DFT results

According to rVV10, Cs2CuAgPo2 (space group P-4m2) (remark: doubtful: it includes the strain energy of another functional's geometry) has an E_mix (ref. CsAgPo and CsCuPo, both P4/nmm) of 16.25 meV atom⁻¹.